DFT results

amorphous SiO2 with 4.1 OH per nm², Co(CO)3(NO) adsorbed on a full inhibitor layer of (dimethylamino)trimethylsilane (bound by SiMe3(NMe2) + H* → SiC3H9* + C2H7N; 2.8 per nm²), 1.45 nm² cell; optB88-vdW//r²SCAN+rVV10 (remark: not checked against measurements; one patch of a glass that a learned potential made; the slab has a lower form); molecular adsorption energy (negative if bound) -0.64 eV
bare TiN(100), tricarbonyl(cycloheptatriene)molybdenum adsorbed on a full inhibitor layer of pyridine (bound by pyridine → C5H4N* + ½ H2; 4.5 per nm²), 1.78 nm² cell; rev-vdW-DF2//r²SCAN+rVV10 (remark: not checked against measurements; its electronic state is in doubt); molecular adsorption energy (negative if bound) -0.49 eV
(2×2)-O/Ru(0001) with 1/4 ML of O at hcp sites, MoO2Cl2 adsorbed on a full inhibitor layer of (dimethylamino)trimethylsilane (bound by SiMe3(NMe2) → SiC3H9* + C2H6N*; 1.1 per nm²), 1.76 nm² cell; r²SCAN+rVV10 (remark: not checked against measurements; the inhibitors move aside, over an unknown barrier); molecular adsorption energy (negative if bound) -1.76 eV
bare W(110), trichloro(cyclopentadienyl)hafnium adsorbed on a full inhibitor layer of aniline (bound by aniline → C6H6N* + ½ H2; 2.7 per nm²), less one molecule per cell,, 1.48 nm² cell; rev-vdW-DF2//r²SCAN+rVV10 (remark: not checked against measurements); molecular adsorption energy (negative if bound) -1.53 eV
pristine Mo(110), MoO2Cl2 adsorbed on a full inhibitor layer of benzoic acid (bound by PhCOOH → C7H5O2* + ½ H2; 2.0 per nm²), less one molecule per cell,, 1.54 nm² cell; r²SCAN+rVV10 (remark: not checked against measurements); molecular adsorption energy (negative if bound) -5.67 eV
a-HfO2 with a surface OH coverage of 6.7 per nm², (cyclopentadienyl)trimethoxohafnium adsorbed on a full inhibitor layer of butanethiol (bound by BuSH + OH* → C4H9S* + H2O; 3.3 per nm²), 1.19 nm² cell; rev-vdW-DF2//r²SCAN+rVV10 (remark: not checked against measurements; one patch of a glass that a learned potential made); molecular adsorption energy (negative if bound) -0.64 eV
pristine Cu(111), bis(ethylbenzene)molybdenum adsorbed, 1.48 nm² cell; RPBE//r²SCAN+rVV10 (remark: not checked against measurements; a structure isn't fully relaxed; crowded by its periodic images; the adsorbed molecule is an ion); molecular adsorption energy (negative if bound) 0.06 eV